Computed values

compound	space group	system	lab value	method	remark	result
SD-Li2NO2P	-	gap: HSE06, wavelength: 589, thickness: 500	-	r2SCAN with independent particles and HSE06's gap	-	high-frequency dielectric constant ε∞ in the independent-particle approximation 2.84
Cs3O18Sb5Zn4	P321, no. 150	-	-	HSE06	-	theoretical min. direct gap 3.75 eV
Cl6Cs4Sn	P4/nmm, no. 129	-	-	r2SCAN+rVV10	-	theoretical band-gap energy 2.1 eV
ordered PbSe0.25S0.75	R-3m, no. 166	-	-	r2SCAN+rVV10	-	ρ_calc 7.75 g/cc; formation energy with respect to competing phases 4 meV atom⁻¹; E_coh 3.71 eV per atom
thallium monosulfide (TlS)	P63/mmc, no. 194	-	TlS (I4/mcm): formation enthalpy = -52.72 kJ/mol (298 K)	r2SCAN+rVV10	-	formation enthalpy -0.3 eV per atom
Pb3BeO4	P63	-	-	HSE06	-	cell volume per atom 18 Å³ per atom
AuLi2O2	I4/mmm, no. 139	-	-	r²SCAN	-	formation enthalpy -1.3 eV per atom
Ruddlesden-Popper Ba2O4Ru	-	-	-	r²SCAN	the magnetic order is undecided	largest atomic magnetic moment 1.14 Bohr magnetons; saturation magnetic polarisation Js 0.22 T; magnitude of the spin polarization at the Fermi level 92 %; energy advantage of parallel spin alignment over the best alternative arrangement 2 meV per magnetic atom